{"compound": "TaVN2", "space_group": "P-6m2", "system": "(10-10) biaxial strain, ε = +2.4%", "method": "PET-MAD-S 1.6 (machine-learned potential)", "strain energy [meV per atom]": 24.67, "average in-plane stress (tensile positive) [GPa]": 16.65}
{"compound": "TiWO5", "space_group": "Cc", "system": "(100) biaxial strain, ε = +1.6%", "method": "PBE+U", "remark": "doubtful", "average electron effective mass [m₀]": 1.27}
{"compound": "beta-Y2Si2O7", "method": "DFT-HSE06", "calculated electronic band gap [eV]": 6.65}
{"compound": "Al2SeS", "space_group": "P-6m2", "system": "-1.6% biaxial strain in the (0001) plane", "method": "PBE+D3(BJ)", "out-of-plane strain normal to (0001) [%]": 0.813}
{"compound": "Ti2TaCo6Al3", "space_group": "Pmm2", "system": "(001) biaxial strain, ε = +1%", "method": "optB86b-vdW", "magnetic moment [μ_B/atom]": 0.03}
{"compound": "Co2PtNi", "space_group": "Pmmm", "method": "DFT-PBEsol", "magnetic moment [μ_B/atom]": 1.12}
{"compound": "Fe4Pt", "space_group": "R-3m", "method": "DFT-r2SCAN", "mean density of states in a window of roughly ±0.2 eV centred on EF [states/eV per atom]": 0.495, "spin polarization P close to the Fermi level [%]": -49.54, "maximum local spin moment [μ_B]": 2.984}
{"compound": "NbReS4", "system": "isolated sheet", "method": "DFT (LDA)", "remark": "doubtful: it includes the strain energy of another functional's geometry", "enthalpy of formation [eV/atom]": -1.05}
{"compound": "normal spinel MgGa2O4", "system": "(001) biaxial strain, ε = -1%", "method": "SevenNet-0 (machine-learned potential)", "average volume per atom [Å3/atom]": 10.7}
{"compound": "LaScO3", "space_group": "P2/m", "method": "MACE-MPA-0 (machine-learned potential)", "enthalpy of formation [eV/atom]": -3.52}
{"compound": "BiSbSe3", "system": "sheet", "method": "PBE+D3(BJ)", "average two-dimensional elastic modulus E2D [N/m]": 67.14}
{"compound": "Ge3Si7", "space_group": "Cm", "method": "SevenNet-l3i5 (machine-learned potential)", "arithmetic mean of the Voigt and Reuss shear moduli [GPa]": 43.06, "VRH-averaged elastic modulus E [GPa]": 110.3, "isotropic Poisson ratio (VRH)": 0.281, "estimated Vickers hardness (empirical correlation) [GPa]": 6.502, "longitudinal wave velocity of the polycrystalline aggregate [km s⁻¹]": 6.619, "speed of sound (shear waves, polycrystal) [km s⁻¹]": 3.654}
{"compound": "R-phase BiFeO3", "method": "DFT (LDA)", "calculated electronic band gap [eV]": 0.70}
{"compound": "Mo7CrN8", "space_group": "Pmm2", "method": "DFT (LDA)", "mean density of states in a window of roughly ±0.4 eV centred on EF [states/eV per atom]": 0.465}
{"compound": "Li4Fe3CoO8", "space_group": "R-3m", "system": "-0.5% [0001] uniaxial strain", "method": "DFT-PBE", "magnetic moment [μ_B/atom]": 0.84}
{"compound": "In2Al5P2Sb5", "space_group": "Cm", "method": "PET-OMat-S (machine-learned potential)", "average volume per atom [Å3/atom]": 28.7}